DFT results

hexagonal Ge1 Ir2 Pb1 (space group P-6m2, No. 187)
functional: rev-vdW-DF2
remark: doubtful
density of states within about 0.4 eV of the Fermi energy: 0.471 states/eV per atom

Sr3Sc2O7 (space group I4/mmm)
functional: optPBE-vdW
density of states within about 0.4 eV of the Fermi energy: 0.943 states/eV per atom

orthorhombic Ge2 Mn1 Pd1 Sr1 (space group F222, No. 22)
functional: HISS
density of states within about 0.4 eV of the Fermi energy: 0.312 states/eV per atom
spin polarization near the Fermi level: 17.86 %
maximum site-projected spin moment: 4.451 μB

monoclinic Cr2 Hf2 N6 Nb1 Ti1 (space group C2, No. 5)
functional: DFT-LDA
density of states within about 0.4 eV of the Fermi energy: 0.459 states/eV per atom
spin polarization near the Fermi level: -1.76 %
maximum site-projected spin moment: 2.129 μB

hexagonal Hf3 Te8 W1 (space group P-6m2, No. 187)
functional: rVV10
density of states within about 0.4 eV of the Fermi energy: 0.378 states/eV per atom
modulus of rigidity (Hill average): 16.63 GPa
aggregate Young's modulus Y (VRH): 43.02 GPa
c<sub>11</sub>: 87.73 GPa
c<sub>12</sub>: 31.48 GPa
c<sub>13</sub>: 12.89 GPa

Ti5VAl2C4 (space group P3m1)
functional: DFT-LDA
density of states within about 0.4 eV of the Fermi energy: 0.377 states/eV per atom

orthorhombic Cu2 O3 Sr1 (space group Pmmn, No. 59)
functional: HSE12s
density of states within about 0.4 eV of the Fermi energy: 0.239 states/eV per atom

monoclinic Ca1 Cd2 Pt4 Y3 (space group C2, No. 5)
functional: GGA-PBEsol
density of states within about 0.4 eV of the Fermi energy: 0.551 states/eV per atom
modulus of rigidity (Hill average): 35.72 GPa
aggregate Young's modulus Y (VRH): 96.33 GPa
maximum phonon frequency at Γ (simulation cell): 225.8 cm⁻¹
E<sub>mix</sub> (ref. Ca<sub>2</sub>Pt<sub>2</sub>Cd and Y<sub>2</sub>Pt<sub>2</sub>Cd, both Immm): -1.080 meV atom⁻¹
ν<sub>VRH</sub>: 0.348